- ReTe2 in P63/mmc: rVV10 mean density of states in a window of roughly ±0.2 eV centred on E_F 0.862 states/eV per atom
- CuGeO2 in P4/nmm, No. 129: rev-vdW-DF2 volume per atom 13.4 A^3/atom
- ordered Ga0.5In0.5As0.5Sb0.5 in R3m, No. 160: DFT (PBE) formation enthalpy -0.13 eV per atom
- B1 hafnium mononitride: DFT (r2SCAN) mean density of states in a window of roughly ±0.2 eV centred on E_F 0.302 states/eV per atom, average electron speed at the Fermi level 11.01 10⁵ m/s
- FeNi4Pt in P3m1, No. 156, +0.5% (0001) biaxial strain: PET-OMat-S (machine-learned potential) strain energy E_s 0.716 meV atom⁻¹, average in-plane stress (tensile positive) 1.888 GPa
- ordered Mg0.125Zn0.875S in P3m1, No. 156, +1% (0001) biaxial strain: DFT (PBE) strain perpendicular to the (0001) plane -0.641 %
- MgSnN2 in P3m1, at 5 GPa: DFT (PBEsol) volume strain ε_V -3.688 %
- GeO6Si2 in C222, No. 21: PBE0@PBE calculated minimum direct energy gap 7.390 eV
- Ge6SiSn5 in P3m1, No. 156, -1% (11-20) biaxial strain: MS2 volume per atom 27.0 A^3/atom
- ordered Ba0.5Sr0.5ZrO3 in P4/mmm, No. 123: PET-OMat-S+D3(BJ) (machine-learned potential) compression modulus 156 GPa
- ordered K0.5Rb0.5AlGeO4 in P3, No. 143, +1% (0001) biaxial strain: DFT (PBE) strain perpendicular to the (0001) plane -0.361 %
- SbGa2AlN4 in P3m1: DFT (PBEsol) volume per atom 12.5 A^3/atom
- CoIrNi2Si4 in Pm, No. 6: DFT (PBE) volume per atom 12.8 A^3/atom
- Te in Pm-3m: DFT-LDA mean density of states in a window of roughly ±0.2 eV centred on E_F 0.545 states/eV per atom, average electron speed at the Fermi level 16.12 10⁵ m/s
- AlBrCsF2 in Imm2, No. 44: PET-MAD-S 1.6 (machine-learned potential) formation enthalpy -2.60 eV per atom
- MoAg in Cmmm, -1.2% uniaxial strain along [100]: DFT (PBE) mean density of states in a window of roughly ±0.2 eV centred on E_F 0.693 states/eV per atom, average electron speed at the Fermi level 5.639 10⁵ m/s, strain energy E_s 0.235 meV atom⁻¹, σ_uniaxial (tensile > 0) -0.476 GPa
- zinc metastannate in P2/c, No. 13: MACE-MPA-0 (machine-learned potential) formation enthalpy -1.54 eV per atom
- Cs4InVP4 in I222: DFT (PBE) compression modulus 17 GPa
- ordered Sn0.75Si0.25Se2 in P-3m1, No. 164: MACE-MPA-0+D3(BJ) (machine-learned potential) softest optical mode frequency at q = 0 (negative if unstable) 13.94 cm^-1
- cuprous iodide-V: PET-OMAD-S+D3(BJ) (machine-learned potential) softest optical mode frequency at q = 0 (negative if unstable) 33.68 cm^-1
- Mo2Si2Zr in I4/mmm, No. 139: DFT (PBE) mean density of states in a window of roughly ±0.2 eV centred on E_F 0.865 states/eV per atom
- Cs2CuInCl6 in Fm-3m: rev-vdW-DF2 volume per atom 27.0 A^3/atom
- AgBPt3 in P6/mmm, No. 191: PW91 formation enthalpy -0.21 eV per atom
- In2IrLi in Fm-3m, No. 225: PET-OMat-S (machine-learned potential) compression modulus 99 GPa
- CdO2Sn in Cmc21, No. 36: MACE-MPA-0 (machine-learned potential) (remark: doubtful: it includes the strain energy of another functional's geometry) formation enthalpy -1.20 eV per atom
- Li3STe3V in R3m, No. 160: DFT (PBE) softest optical mode frequency at q = 0 (negative if unstable) 26.76 cm^-1
- N2SrZr in P4/nmm, No. 129, at 20 GPa: DFT (r2SCAN) harmonic mean of the directional hole effective masses 0.505 m_e
- Zr2VRu3Si3 in Amm2, +1.5% uniaxial strain along [001]: DFT (PBEsol) longest Si bond length in the first coordination shell 2.769 Å, mean ε_trans -0.482 %
- TiRu2Al in Fm-3m, on the lattice of TiNi2Al: DFT (r2SCAN) mean density of states in a window of roughly ±0.2 eV centred on E_F 0.785 states/eV per atom, average electron speed at the Fermi level 3.726 10⁵ m/s
- Co3Rh in Cmmm, No. 65, +1.6% (010) biaxial strain: DFT (PBE) longest Co bond length in the first coordination shell 2.627 Å, strain perpendicular to the (010) plane -2.007 %
- HfMn16Sm2 in R3m, No. 160: DFT (PBE) volume per atom 14.0 A^3/atom
- wurtzite CdTe in P63mc: DFT (PBEsol) cell length a 4.585 Å, c-axis lattice parameter 7.520 Å, ρ_calc 5.821 g/cm³, avg. NN distance r_NN 2.811 Å; vs experimental value: a = 4.57, c = 7.47 Å (hexagonal), density = 5.9 g/cm³ (wurtzite, 300 K)